Simulation summary

formula  symmetry  system  theory  result
CsCuSe  Cmcm, #63  (100) surface plane, 8.2 Å film  PET-MAD-S 1.6 (machine-learned potential)  surface formation energy 0.34 J m⁻²
ordered PbSe0.625Te0.375  R-3m, #166  -  DFT-HSE06  cell parameter a 4.454 Å; cell length c 87.27 Å